DFT results

crystal  system  method  remark  κ$_{L}$ (300 K, boundary MFP 20 nm) [W/(m K)]  κ$_{L}$ (300 K, boundary MFP 100 nm) [W/(m K)]  κ$_{L}$ (300 K, boundary MFP 1000 nm) [W/(m K)]
zinc blende SiC  Pb substituting for Si, with 1 × 10²⁰ cm⁻³ of charge-neutral defects  HSE06 (partly with r2SCAN force constants) + T-matrix and Boltzmann transport  the same calculation in r2SCAN missed its lab check; from a small supercell, whose images affect the defect strongly  32.1  73.0  113